Task: estimate the r2SCAN result for BaLaSi2 in No. 63.
Answer: logarithmic volume derivative of the magnetic moment 1.20 and bulk modulus B 41.3 GPa

Task: estimate the r2SCAN result for EuRhSi3 in No. 107.
Answer: logarithmic volume derivative of the magnetic moment 0.02 and bulk modulus B 113 GPa

Task: estimate the r2SCAN result for YCo2Ge2 in I4/mmm.
Answer: logarithmic volume derivative of the magnetic moment 3.54 and bulk modulus B 122 GPa

Task: estimate the r²SCAN+U result for orthorhombic perovskite ScCrO3.
Answer: logarithmic volume derivative of the magnetic moment 0.22 and bulk modulus B 212 GPa

Task: estimate the r²SCAN+rVV10 result for TaV3Se8 in No. 187.
Answer: logarithmic volume derivative of the magnetic moment 0.50 and bulk modulus B 33.4 GPa

Q: What does r2SCAN give for Sc2NiSi2 in C2/m?
A: The logarithmic volume derivative of the magnetic moment is 0.25 and the bulk modulus B is 124 GPa.

Task: estimate the r²SCAN+rVV10 result for V2WSe2S4 in No. 156.
Answer: logarithmic volume derivative of the magnetic moment 0.61 and bulk modulus B 32.9 GPa

Task: estimate the r2SCAN result for NiCu in No. 59.
Answer: logarithmic volume derivative of the magnetic moment 1.91 and bulk modulus B 188 GPa